DFT results

Task: estimate the r²SCAN result for the (100) ThCr2Si2-type Zn$_{2}$BaP$_{2}$ surface (t$_{film}$ = 4.0 Å).
Answer: electron affinity χ 2.03 eV

Task: estimate the PBE result for the (100) orthorhombic ZnGeN$_{2}$ surface (t$_{film}$ = 8.2 Å).
Answer: electron affinity χ 4.30 eV

Q: What does PBEsol give for the (100) surface of BaSeS3 [P21/m] (16.3 Å film)?
A: The electron affinity χ is 3.71 eV.

Task: estimate the HSE06@PBE result for the (11-20) surface of MgZnO2 [R3m] (6.5 Å film).
Answer: electron affinity χ 3.30 eV

Q: What does rSCAN give for the (11$\bar{2}$0) 2H-AlP surface (t$_{film}$ = 3.9 Å)?
A: The electron affinity χ is 3.74 eV.

Q: What does rev-vdW-DF2 give for a 2D form of BN [P$\bar{6}$m2] (4-layer-thick film) (remark: doubtful)?
A: The electron affinity χ is 1.75 eV.
As measured, BN (cubic, F-43m) has an electron affinity of -0.3 eV.

Task: estimate the rev-vdW-DF2 result for a sheet of InGaSSe [R3m] (1 layer) (remark: doubtful).
Answer: electron affinity χ 4.81 eV

Q: What does r2SCAN+D3(BJ) give for a sheet of Sb4Se3Te3 [Pm] (1 layer)?
A: The electron affinity χ is 4.12 eV.

Task: estimate the PBEsol result for the (010) SiGe$_{2}$N$_{4}$ surface [P2$_{1}$/m] (t$_{film}$ = 7.6 Å).
Answer: electron affinity χ 5.00 eV

Task: estimate the PBE+D3(BJ) result for a 2D form of Sb$_{2}$Se$_{2}$Te [R$\bar{3}$m] (2-layer-thick film).
Answer: electron affinity χ 4.65 eV

Task: estimate the PBEsol result for a 2D form of WSeTe (remark: doubtful).
Answer: electron affinity χ 3.19 eV

Task: estimate the HSE06@PBE result for the (100) surface of Zn2CdS3 [Cmc21] (5.9 Å film).
Answer: electron affinity χ 3.50 eV

Q: What does LDA give for the (001) diamond-cubic Ge surface (H-terminated 13.0 Å slab)?
A: The electron affinity χ is 4.33 eV.

Q: What does PBE+D3(BJ) give for a sheet of Sn2S3Se [Pmc21] (2 layers) (remark: doubtful)?
A: The electron affinity χ is 5.57 eV.

Q: What does r2SCAN+D3(BJ) give for a sheet of ScCl3 [R-3] (3 layers)?
A: The electron affinity χ is 4.22 eV.

Task: estimate the TPSS result for the (110) chalcopyrite MgSiN$_{2}$ surface (t$_{film}$ = 9.8 Å).
Answer: electron affinity χ 2.61 eV

Task: estimate the PBE result for the (110) rutile SnO$_{2}$ surface (t$_{film}$ = 10.2 Å).
Answer: electron affinity χ 6.53 eV
Experiment gives SnO2 (rutile, P42/mnm) an electron affinity of 4.5 eV (approximate, from conduction band minimum versus vacuum).

Q: What does PBEsol give for the (11$\bar{2}$0) Zn$_{3}$Hg$_{2}$S$_{5}$ surface [R3m] (t$_{film}$ = 5.9 Å)?
A: The electron affinity χ is 4.19 eV.

Q: What does PBEsol give for the (001) rock-salt GaN surface (t$_{film}$ = 8.4 Å)?
A: The electron affinity χ is 4.41 eV.
When GaN (P63mc) is measured, the electron affinity is 4.1 eV (n-type).

Task: estimate the PBEsol result for the (010) orthorhombic PbCsBr$_{3}$ surface [Pnma] (t$_{film}$ = 6.8 Å).
Answer: electron affinity χ 2.43 eV

Task: estimate the PBE result for the (11$\bar{2}$0) AlGaScN$_{3}$ surface [P3m1] (t$_{film}$ = 4.8 Å).
Answer: electron affinity χ 3.06 eV

Q: What does PBE+D3(BJ) give for a 2D form of Bi$_{2}$BrI$_{5}$ [Cm] (1-layer-thick film) (remark: doubtful)?
A: The electron affinity χ is 3.99 eV.

Task: estimate the rVV10 result for a sheet of Mo2Te3S [Cm] (1 layer) (remark: doubtful).
Answer: electron affinity χ 4.32 eV

Task: estimate the r²SCAN result for the (110) zinc-blende CdO surface (t$_{film}$ = 7.1 Å).
Answer: electron affinity χ 5.01 eV